Simulation summary

formula  space group  system  method  remark  formation energy [eV]
ordered Mn₂FeGe₀.₅Si₀.₅  No. 115  neutral iron on the silicon site, 32-atom host supercell, chemical potentials taken from the elemental phases  GGA-PBEsol  doubtful  2.3
NbCoNiAl  No. 216  neutral aluminum on the nickel site, 32-atom host supercell, chemical potentials taken from the elemental phases  optB88-vdW  doubtful: it includes the strain energy of another functional's geometry  0.7
MnCo4Ga3  Pmmm  neutral Ga vacancy (8-fold site), 32-atom cell, from the pure elements  GGA-PBEsol  -  2.4
KH3O2  P21/c  neutral H vacancy (site 1 of 3), 24-atom cell, from the pure elements  TM  doubtful: it includes the strain energy of another functional's geometry  2.7
CdSnZnO₃  No. 11  neutral zinc on the cadmium site, 24-atom host supercell, chemical potentials taken from the elemental phases  optB88-vdW  doubtful: it includes the strain energy of another functional's geometry  -0.2
PdPtCo2Ge2  P4mm  neutral Ge-on-Co antisite, 24-atom cell, from the pure elements  r2SCAN meta-GGA  -  0.6
YScAgIn  F-43m  neutral Ag vacancy, 32-atom cell, from the pure elements  r2SCAN meta-GGA  -  1.2
Pd₆AgSb  No. 123  neutral silver-site vacancy, 32-atom host supercell, chemical potentials taken from the elemental phases  r2SCAN meta-GGA  -  1.5
ordered HfS₀.₂₅Se₀.₇₅Te  No. 6  neutral hafnium-site vacancy (site 2 of 4), 24-atom host supercell, chemical potentials taken from the elemental phases  HSE06+D3(BJ)  doubtful: it includes the strain energy of another functional's geometry  5.8
K₂SrCd₂O₄  No. 12  neutral strontium on the cadmium site, 27-atom host supercell, chemical potentials taken from the elemental phases  r2SCAN meta-GGA  -  -2.3
In₅NP₄  No. 82  neutral nitrogen on the phosphorus site, 30-atom host supercell, chemical potentials taken from the elemental phases  r²SCAN+rVV10  doubtful: it includes the strain energy of another functional's geometry  1.3
Ti2TaMoS8  Imm2  neutral Ta-on-Ti antisite, 24-atom cell, from the pure elements  r²SCAN+D3(BJ)  -  0.6